Computed values

Crystal	Symmetry	Case	Method	Result
Al2Ga3Sc	P4mm	-	r²SCAN, for the best-conducting or the mean polarisation	lowest plasmon resonance energy (max-conductivity or avg. polarization) 15.13 eV
Au4CaZn2	I4/mmm	-	phonons alone in PBEsol, at 300 K	electron λ_mfp(300 K) 11.3 nm
NaLiSO4 (lithium sodium sulfate)	I-4	-	HSE06	formation energy -1.92 eV per atom
Al4Re	Im-3m	-	isotropic Eliashberg theory in PBEsol	isotropic Eliashberg T_c 6.9 K
LiNSr2Te	P4/mmm	element: Sr	PET-MAD, harmonic (on a structure that the potential relaxed and DFT didn't)	MLIP-predicted lowest ω_opt(Γ) (< 0 if imaginary) 84 1/cm; maximum phonon frequency at Γ from a machine-learned interatomic potential (no NAC) 353 1/cm; lowest cell-doubling zone-boundary phonon frequency (MLIP, imaginary modes shown as negative) 43 1/cm; frequency of the most unstable phonon mode with a machine-learned interatomic potential (negative, or 0 if all modes are stable) 0 1/cm; highest phonon wavenumber calculated with a machine-learning force field 461 1/cm; average vibrational frequency calculated with a machine-learned force field 190 1/cm
Ga2MgTe4	P-42m	temperature: 300, carriers: electrons, doping: 19	derived from HSE06 and from r²SCAN's bands with HSE06's correction to the gap (with spin-orbit coupling)	theoretical band gap in the presence of spin-orbit coupling 1.25 eV
Ca2Cu2Ga	Immm	-	PBEsol	atomic volume 20.0 Å3/atom
GeLaPd	I41md	-	PBEsol	logarithmic average phonon frequency ω_log 9.8 meV; London magnetic penetration depth of the defect-free crystal 87 nm; coherence length ξ of the defect-free superconductor 93 nm; relative width of the superconducting gap distribution on the Fermi surface 43 %; electron–phonon coupling constant times mean square phonon energy 97 meV²
LiNaS3Ti	Cm	-	r²SCAN+rVV10	magnetic moment per atom 0.00 μB/atom
Be2ScSi4Ti3	Cm	-	r2SCAN	atomic volume 13.9 Å3/atom
O12Tm6U	R-3	-	r2SCAN	atomic volume 13.4 Å3/atom
tetradymite-type Sb2SeTe2	-	-	r²SCAN+rVV10	magnetic moment per atom 0.00 μB/atom
CoMg2MoO6	R3	-	r²SCAN+U	volumetric mass density 4.74 g/cm^3; decomposition energy ΔE_d (compound minus competing phases) 45 meV/atom
AuSbSe	Cm	-	r²SCAN+D4	volumetric mass density 9.34 g/cm^3; total DOS at the Fermi energy 0.26 per eV per atom
GeHf2O8Si	I-4m2	-	r2SCAN	magnetic moment per atom 0.00 μB/atom
AgP2Se6Sn	C2	-	r²SCAN, from the optical spectrum	ħω_p (Drude) 1.73 eV